Simulation summary

At the r²SCAN level, intermetallic LaZn3Ga3 (P2_1/m) shows a bulk modulus K of 73 GPa.
According to r²SCAN, BiMgRuO6 (bismuth magnesium ruthenium oxide) (P-31c) has a bulk modulus K of 121 GPa.